Relaxed structures from a DFT study of an O vacancy near the interface of HfO2/SiO2 on Si(001)

They can include metastable forms and reference structures, such as a clean host or a free molecule. Learned potentials proposed many of the starting structures, and made any amorphous part.

A periodic cell (H8Hf66O259Si244), relaxed in HSE06:
577
Lattice="10.8885 10.8885 0 -10.8885 10.8885 0 1.0762 -0.3654 37.9438" pbc="T T T"
O -2.562 8.108 0.212
O -8.032 13.61 0.154
O 2.859 13.615 0.155
O -2.565 18.993 0.208
Si -1.421 9.262 0.267
Si -6.854 14.732 0.288
Si 4.036 14.739 0.272
Si -1.425 20.149 0.259
Si 1.597 1.726 0.42
Si 2.01 7.048 0.371
Si -6.78 9.386 0.427
Si 4.109 9.384 0.425
Si 1.602 12.613 0.403
Si 2.008 17.94 0.377
Si -3.68 6.968 0.499
Si -3.682 17.853 0.495
Si -1.711 3.569 0.614
Si -3.38 12.679 0.575
Si 7.503 12.682 0.567
Si -1.709 14.457 0.615
Si 0.249 8.143 1.545
Si 0.245 19.035 1.544
Si -8.058 10.939 1.62
Si 2.832 10.941 1.614
Si 3.029 5.456 1.715
Si -5.251 8.189 1.745
Si 5.638 8.187 1.743
Si -2.405 10.9 1.714
Si 8.48 10.901 1.704
Si -5.214 13.663 1.66
Si 5.672 13.668 1.652
Si 3.031 16.344 1.712
Si -2.575 5.38 1.801
Si 0.107 13.643 1.844
Si -2.575 16.268 1.8
Si 0.102 2.759 1.852
Si -1.098 6.79 2.992
Si -9.36 9.531 2.995
Si 1.532 9.532 2.992
Si -3.853 9.567 3.044
Si 7.035 9.568 3.04
Si -6.616 12.263 2.976
Si 4.273 12.265 2.971
Si -1.099 17.679 2.992
Si 1.561 4.155 3.063
Si -6.546 6.796 3.12
Si 4.343 6.796 3.121
Si 1.562 15.042 3.058
Si -1.107 1.287 3.183
Si -3.964 4.103 3.153
Si -1.101 12.178 3.184
Si -3.962 14.992 3.155
Si -2.54 2.704 4.428
Si 0.215 5.485 4.435
Si -7.976 8.187 4.378
Si -2.481 8.161 4.364
Si 2.914 8.188 4.378
Si -5.257 10.912 4.378
Si 5.631 10.913 4.375
Si -7.96 13.625 4.372
Si -2.537 13.593 4.429
Si 2.929 13.625 4.369
Si 0.216 16.372 4.431
Si -2.482 19.05 4.363
Si -5.245 5.464 4.529
Si -10.633 10.834 4.487
Si 0.259 10.833 4.487
Si -5.245 16.352 4.53
Si -1.156 4.088 5.763
Si 4.252 4.079 5.795
Si -3.83 6.832 5.795
Si 1.569 6.843 5.771
Si -6.603 9.54 5.752
Si -1.15 9.494 5.786
Si 4.287 9.541 5.751
Si -3.905 12.249 5.771
Si 6.982 12.249 5.77
Si -9.283 12.257 5.778
Si 1.607 12.257 5.777
Si -1.154 14.977 5.763
Si 4.252 14.967 5.793
Si -3.83 17.722 5.795
Si 1.569 17.73 5.77
Si -1.152 20.383 5.786
Si 0.213 2.726 7.121
Si 2.911 5.471 7.125
Si -5.226 8.188 7.127
Si 5.662 8.19 7.127
Si -7.937 10.904 7.149
Si -2.524 10.883 7.103
Si 2.953 10.904 7.149
Si 8.363 10.883 7.103
Si -5.25 13.615 7.129
Si 0.214 13.614 7.121
Si 5.638 13.615 7.129
Si 2.911 16.358 7.125
Si -2.495 5.446 7.154
Si 0.208 8.156 7.155
Si -2.495 16.335 7.153
Si 0.208 19.044 7.154
Si -1.172 1.36 8.463
Si -3.889 4.08 8.486
Si 1.56 4.113 8.478
Si -6.593 6.808 8.479
Si -1.144 6.804 8.525
Si 4.295 6.809 8.479
Si -9.317 9.527 8.486
Si -3.861 9.545 8.489
Si 1.572 9.528 8.486
Si 7.028 9.545 8.49
Si -1.172 12.248 8.462
Si -6.574 12.265 8.512
Si 4.315 12.265 8.512
Si -3.888 14.969 8.485
Si 1.561 15.002 8.478
Si -1.144 17.693 8.525
Si 2.953 2.783 9.824
Si -5.24 5.445 9.849
Si 5.649 5.445 9.848
Si -7.936 8.18 9.846
Si 2.953 8.18 9.846
Si 0.169 10.867 9.815
Si 11.057 10.867 9.815
Si -2.54 13.594 9.841
Si 8.348 13.594 9.842
Si 2.953 13.672 9.825
Si 0.211 5.441 9.873
Si -2.522 8.176 9.865
Si 8.367 8.176 9.865
Si -5.194 10.91 9.857
Si 5.695 10.911 9.858
Si 0.211 16.329 9.873
Si 1.562 1.377 11.058
Si 1.562 12.266 11.058
Si -1.203 4.084 11.182
Si -3.901 6.816 11.206
Si 1.586 6.82 11.204
Si 6.988 6.816 11.205
Si -6.532 9.532 11.186
Si 4.357 9.533 11.185
Si -1.203 14.972 11.181
Si 1.586 17.708 11.205
Si 4.316 4.105 11.257
Si -1.183 9.537 11.25
Si 9.706 9.537 11.251
Si -3.861 12.246 11.274
Si 7.027 12.246 11.274
Si 4.316 14.993 11.258
Si 0.175 2.653 12.417
Si -7.921 10.973 12.388
Si 2.969 10.973 12.386
Si 0.174 13.541 12.416
Si -2.55 5.464 12.559
Si 2.966 5.517 12.592
Si -5.206 8.179 12.621
Si 0.22 8.173 12.563
Si 5.683 8.18 12.62
Si -5.212 13.618 12.643
Si 5.676 13.618 12.644
Si -2.55 16.352 12.557
Si 2.966 16.405 12.593
Si 0.22 19.062 12.564
Si -2.557 10.848 12.683
Si 8.331 10.849 12.684
Si 1.53 4.043 13.69
Si -9.22 9.604 13.729
Si 1.669 9.605 13.726
Si 1.529 14.931 13.69
Si -1.158 6.817 13.915
Si -6.611 12.204 13.914
Si -1.102 12.211 13.91
Si 4.277 12.203 13.914
Si 9.787 12.21 13.91
Si -1.159 17.705 13.914
Si -6.636 6.923 14.037
Si 4.253 6.922 14.036
Si -3.876 15.012 14.007
Si 7.012 15.013 14.007
Si -3.883 9.479 14.138
Si 7.005 9.478 14.137
Si 0.044 5.179 15.049
Si 0.043 16.067 15.048
Si 0.563 0.186 15.147
Si 2.62 2.521 15.051
Si 0.562 11.074 15.144
Si 2.619 13.408 15.051
Si -2.164 2.969 15.167
Si -7.608 8.78 15.204
Si 3.279 8.778 15.201
Si -5.79 10.404 15.214
Si 5.098 10.403 15.214
Si -2.165 13.857 15.168
Si -5.033 5.768 15.301
Si 5.856 5.767 15.3
Si -2.646 7.845 15.455
Si 8.242 7.845 15.453
O 1.563 1.397 15.585
O -1.05 4.084 15.647
O 1.562 12.284 15.586
O -1.051 14.972 15.647
O -3.825 6.765 15.753
O 7.064 6.765 15.754
H 0.827 5.801 16.138
H 0.827 16.69 16.136
O 3.039 3.334 16.393
O 3.041 14.223 16.391
O 0.318 10.251 16.543
O -2.721 13.09 16.499
O 8.169 13.09 16.498
O 0.323 21.144 16.549
H -5.511 10.831 16.615
H 5.376 10.829 16.615
O 5.129 5.398 16.709
O 2.497 8.661 16.67
O 5.129 16.29 16.712
O 2.5 19.554 16.674
O -1.978 8.098 16.944
O -1.975 18.989 16.939
Si 1.291 9.37 17.516
Si 1.294 20.262 17.521
Si 2.581 3.394 17.941
Si 2.58 14.285 17.939
O -4.422 14.427 17.902
O 6.468 14.43 17.9
O -0.848 5.931 17.99
Si -3.028 13.612 17.997
Si 7.861 13.612 17.996
O -0.848 16.821 17.986
O 1.064 3.998 18.075
Si 5.312 4.646 18.116
O 1.064 14.889 18.07
Si 5.313 15.535 18.117
Si -1.095 7.519 18.187
O 0.341 8.259 18.206
Si -1.094 18.41 18.183
O 0.343 19.149 18.206
O -1.67 3.493 18.477
O -1.671 14.383 18.474
O 3.821 4.217 18.616
Si -0.392 4.509 18.64
O -8.227 12.802 18.556
O 2.656 12.803 18.552
O 3.822 15.104 18.615
Si -0.392 15.399 18.635
O -8.918 10.273 18.684
O 1.967 10.273 18.674
O -3.411 12.394 18.961
O 7.474 12.393 18.956
O -4.947 5.567 19.293
O 5.939 5.569 19.29
Si -8.825 11.662 19.513
Si 2.057 11.661 19.504
O -1.86 7.763 19.626
O -1.862 18.654 19.62
O 0.559 1.276 19.884
O 0.555 12.161 19.883
O -4.224 10.087 19.975
O 6.664 10.089 19.976
O -0.185 4.742 20.213
Si 7.534 11.445 20.247
O -0.184 15.63 20.208
Si -3.356 11.445 20.252
O -1.765 11.15 20.458
O 9.126 11.153 20.45
Si -4.514 5.194 20.81
O 2.927 11.495 20.849
Si -4.517 16.087 20.807
O -7.96 11.501 20.861
Si -0.499 1.041 21.054
O -3.074 4.543 21.099
Si -0.5 11.928 21.058
O -3.077 15.434 21.093
Si -1.692 7.997 21.225
Si -1.692 18.887 21.218
Hf -4.894 8.807 21.296
Hf 5.992 8.812 21.3
O -5.623 15.066 21.442
O 5.268 15.061 21.443
O -4.522 6.667 21.509
O 6.364 6.672 21.502
O -0.537 8.956 21.629
O -3.823 12.111 21.637
O 7.072 12.115 21.633
O -0.537 19.847 21.62
O 3.243 5.783 21.68
O 3.241 16.668 21.673
Hf -1.18 4.476 21.829
Hf -1.182 15.362 21.822
O -0.858 2.424 21.895
O -6.739 8.246 21.88
O 4.149 8.25 21.892
O -0.856 13.311 21.898
O -3.041 8.563 22.037
O 7.847 8.566 22.033
O -1.577 6.583 22.072
O -1.577 17.473 22.063
O 2.842 3.172 22.181
Si 3.878 4.392 22.204
O 1.555 7.726 22.164
O 2.838 14.057 22.168
Si 3.875 15.275 22.195
O 1.555 18.616 22.152
O 0.159 0.295 22.334
O 0.162 11.181 22.336
Si 3.015 7.211 22.384
Si 3.013 18.098 22.373
O -5.47 10.267 22.579
O 5.408 10.28 22.576
Hf -7.759 11.947 22.775
Hf 3.128 11.942 22.759
Hf 0.696 9.255 23.141
O 0.382 15.705 23.147
Hf 0.697 20.144 23.131
O 0.381 4.819 23.16
Hf -3.317 6.644 23.329
O -8.294 9.98 23.282
O 2.595 9.984 23.289
Hf -3.316 17.534 23.321
Hf -4.313 11.75 23.526
Hf 6.575 11.762 23.519
O -6.002 12.838 23.575
O 4.875 12.838 23.565
O 1.581 1.841 23.727
O 1.587 12.721 23.724
O -4.42 5.019 23.843
O -4.423 15.912 23.83
Hf -0.455 1.566 23.948
O 3.834 4.622 23.859
O 3.834 15.503 23.851
O -2.038 15.766 23.943
O -2.039 4.883 23.959
Hf -0.452 12.447 23.955
O -2.484 12.884 24.006
O 8.404 12.901 24.011
O 3.345 18.118 24.044
O 3.347 7.234 24.055
O -5.014 7.618 24.051
O 5.879 7.624 24.05
Hf -6.447 9.212 24.129
Hf 4.444 9.217 24.134
Hf 1.84 3.848 24.189
Hf 1.834 14.733 24.178
Hf -0.469 6.051 24.738
O 0.569 7.847 24.674
O -0.249 10.627 24.739
O 10.636 10.639 24.738
Hf -0.468 16.936 24.723
O 0.567 18.738 24.66
O -2.172 7.455 24.79
O -2.164 18.335 24.78
O -4.673 10.168 24.898
O 6.237 10.172 24.879
Hf 5.043 5.934 24.998
Hf -3.391 14.509 25.018
Hf 7.499 14.516 25.044
Hf 5.029 16.821 24.991
O -7.18 11.235 25.073
O 3.73 11.223 25.088
O 0.109 3.077 25.27
O 0.116 13.963 25.264
O 1.374 16.392 25.447
O 1.367 5.501 25.468
O -4.317 12.579 25.528
O 6.566 12.591 25.519
Hf -6.355 13.09 25.712
Hf 4.528 13.095 25.691
O 2.711 3.022 25.899
O 2.71 13.912 25.893
O -5.305 14.908 25.936
O 5.574 14.915 25.943
Hf 2.158 7.331 26.019
O -7.186 8.79 26.027
O 3.714 8.787 26.037
Hf 2.148 18.224 26.009
O -4.203 6.284 26.344
O 6.7 6.277 26.335
O 3.751 6.036 26.513
O -2.278 9.779 26.525
O 8.623 9.768 26.51
O 3.748 16.937 26.511
O -1.12 6.006 26.612
O -1.095 16.896 26.603
Hf 6.849 10.639 26.738
Hf -2.59 7.598 26.789
Hf 8.31 7.58 26.782
Hf -0.357 10.439 26.797
Hf 10.534 10.449 26.793
Hf -4.062 10.658 26.758
O 1.457 0.789 26.86
O 1.289 9.134 26.886
Hf -7.869 10.485 26.916
Hf 3.021 10.479 26.929
O 1.462 11.67 26.853
O -2.902 14.649 26.912
O 1.277 20.028 26.875
O -2.936 3.76 26.963
O -0.96 1.475 27.072
O -0.954 12.351 27.051
Hf 0.932 2.725 27.172
Hf 0.944 13.607 27.174
O -6.197 11.799 27.351
O 4.696 11.829 27.357
O -4.38 8.838 27.571
O 6.515 8.832 27.557
Hf -4.405 4.953 27.903
Hf -4.372 15.811 27.902
O -0.916 7.943 28.026
O -0.916 18.828 28.027
O 1.952 6.92 28.077
O 1.921 17.802 28.058
O -0.511 3.927 28.211
O -3.628 12.039 28.187
O 7.282 12.021 28.158
O -0.498 14.808 28.201
O 2.238 3.801 28.326
O 2.25 14.685 28.32
Hf -2.012 13.392 28.387
Hf 8.871 13.391 28.408
Hf 3.383 5.48 28.499
O -5.977 14.58 28.477
O 4.901 14.592 28.485
Hf 3.357 16.381 28.497
O -2.853 17.06 28.546
O -2.873 6.163 28.568
Hf -0.936 5.87 28.754
O 5.224 6.407 28.846
Hf -0.92 16.752 28.75
O -5.688 6.424 28.854
O -8.118 9.728 28.88
O 2.782 9.752 28.895
O -0.253 10.341 28.875
O 10.616 10.34 28.874
Hf 0.837 8.523 28.988
Hf 0.824 19.414 28.983
Hf 5.598 12.765 29.141
Hf -5.292 12.779 29.213
O 0.923 1.877 29.358
Hf 5.778 8.34 29.389
Hf -5.127 8.359 29.403
O 0.954 12.764 29.362
O -3.583 14.362 29.417
O 7.217 14.265 29.489
O 5.435 10.506 29.641
O -5.488 10.504 29.656
O -7.161 12.411 29.904
O 3.781 12.428 29.916
O 0.175 6.945 30.114
O 0.18 17.835 30.112
Hf 2.352 2.983 30.207
Hf 2.389 13.88 30.217
O -1.602 12.766 30.267
O 9.279 12.778 30.284
O 2.893 5.119 30.38
O -3.52 8.219 30.389
O 7.385 8.195 30.373
O 2.853 16.033 30.369
Hf -7.287 10.385 30.531
Hf 3.649 10.396 30.541
Hf 0.035 11.387 30.592
Hf 10.886 11.387 30.591
O -1.367 4.654 30.758
O -1.315 15.528 30.763
O -6.473 8.51 30.911
O 4.428 8.496 30.892
O 0.899 9.365 30.894
O 0.894 20.256 30.891
O -5.033 13.39 31.25
Hf -2.943 14.14 31.405
Hf 7.893 14.15 31.429
O 1.934 0.865 31.607
O 1.997 11.745 31.59
O 1.055 3.695 31.661
O 1.098 14.552 31.694
Si 7.724 8.382 31.939
Si -0.316 4.499 31.967
Si -3.176 8.415 31.953
O 3.597 14.317 32.004
Si -0.27 15.372 31.978
O 3.507 3.4 32.065
O -3.823 4.958 32.084
Hf 0.269 7.873 32.149
O -3.811 15.809 32.096
Hf 0.288 18.738 32.143
O -1.718 7.847 32.202
O -1.705 18.715 32.194
O 2.401 7.233 32.265
O 7.466 9.923 32.317
O -3.406 9.963 32.324
O -0.991 11.002 32.28
O 9.856 11.016 32.28
O 2.413 18.106 32.267
Si 5.015 13.55 32.371
Hf 2.516 5.203 32.46
Si -6.062 13.495 32.513
Hf 2.577 16.067 32.475
O 0.348 5.815 32.611
O -3.061 12.603 32.63
O 7.712 12.554 32.553
O 0.382 16.694 32.613
O -7.693 9.856 32.702
O 3.287 9.885 32.709
O -4.38 7.608 32.779
O 6.516 7.578 32.76
O 4.328 12.074 32.811
O 4.731 5.959 32.949
Si -2.46 11.147 32.928
Si 8.378 11.131 32.909
O -6.648 12.017 32.876
Hf -6.839 7.978 32.977
Hf 4.065 7.971 32.964
Si -8.158 11.378 32.996
Si 2.836 11.429 32.979
O 4.728 16.867 32.958
O -1.125 3.589 33.08
Si 6.378 5.935 33.105
Si -4.514 5.957 33.115
O -1.097 14.479 33.086
O 5.432 14.258 33.842
O 0.293 8.717 33.94
O -5.464 14.198 33.855
O 0.288 19.598 33.932
O 1.912 0.791 34.316
O 1.976 11.707 34.283
O 2.438 5.223 34.419
O 2.443 16.112 34.43
O -3.697 5.851 34.52
O 8.234 10.983 34.53
O -3.707 16.722 34.52
O -2.615 10.966 34.55
Si -0.904 3.439 34.742
Si -0.894 14.325 34.746
O 3.425 7.632 34.817
O 3.411 18.53 34.831
O 0.618 2.885 35.093
O 0.625 13.768 35.095
O 8.784 13.399 35.244
O 3.484 2.527 35.34
O -1.257 4.91 35.293
O -1.624 7.46 35.261
O -2.091 13.397 35.265
O 3.487 13.456 35.344
Si 5.11 13.717 35.344
O -1.258 15.795 35.296
O -1.636 18.345 35.252
Si 2.451 6.471 35.441
Si -0.133 8.14 35.374
Si 1.975 12.851 35.44
Si -5.779 13.675 35.381
Si 2.44 17.361 35.448
Si -0.144 19.024 35.365
Si 1.952 1.953 35.455
Si -2.402 6.061 35.488
O -4.684 12.458 35.515
O 6.189 12.482 35.504
Si -2.408 16.941 35.483
Si -3.072 12.135 35.564
Si 7.791 12.148 35.556
O 0.947 6.997 35.736
O 0.932 17.88 35.735
O -0.086 9.218 36.618
O -5.455 14.673 36.629
O 5.437 14.691 36.622
O -0.097 20.104 36.608
O 1.867 1.256 36.913
O 2.876 5.903 36.903
O 1.884 12.137 36.893
O 2.862 16.797 36.913
O -3.023 5.996 36.984
O -3.028 16.88 36.982
O -2.742 11.682 37.068
O 8.139 11.692 37.055
H -0.158 3.631 37.228
H -5.058 9.593 37.16
H 5.833 9.589 37.157
H -0.161 14.516 37.227
O -6.789 7.892 37.901
O 4.099 7.89 37.897
